Computed values

* Ge, substitutional Pb (Pb_{Ge}), charge-neutral: DFT-PBEsol (remark: the host's gap nearly or wholly closes in this functional) direction-independent on-site spring constant k of lead 10.1 eV/Å²
* bare W(110), reaction HfCp2Cl2 → HfC10H8Cl* + H* + H* + Cl* (in which further bonds part too; HfCp2Cl2 = dichlorobis(cyclopentadienyl)hafnium), 1.13 nm² cell: r²SCAN+rVV10 (remark: this method missed its lab check on barriers; other bonds change too; the adsorbed molecule has a nearly broken bond; the saddle covers only part of the step; the saddle may be that of another motion) reaction barrier from the adsorbed state 0.01 eV
* free-standing HfO2 slab (parent phase: monoclinic P21/c, orientation: (110), cation layers: 8), biaxial strain ε = -1.5%, bare surfaces: r²SCAN+rVV10 (remark: not checked against measurements; the k-mesh can miss a band edge) average bulk-based EA of the two surfaces 1.58 eV
* gaseous Sc(SiH3)3⁺, doublet, rearranged, cation of: tris(silyl)scandium: ωB97X-D3(BJ) Sc-Si distance (min.) 2.677 Å